We ran r2SCAN+rVV10 on ordered Cs1.5Na0.5S (P21/m) (temperature: 300) and found that its largest principal value of the r2SCAN BTE lattice thermal conductivity tensor at 300 K is 0.89 W/m-K, its isotropic average of the lattice thermal conductivity tensor at 300 K without isotopic disorder (phonon Boltzmann equation, r2SCAN meta-GGA) is 0.74 W/m-K, its 4-phonon to total scattering rate ratio for heat-carrying modes (phonon BTE, r2SCAN, 300 K) is 15.9 %, its phonon mean-free-path at a normalised accumulated thermal conductivity of 0.5 at 300 K (Peierls–Boltzmann equation, r²SCAN) is 11.3 nm, its κL along a at 300 K (BTE, r2SCAN) is 0.67 W/m-K and its b-axis lattice thermal conductivity at 300 K from the Boltzmann transport equation with r2SCAN is 0.89 W/m-K.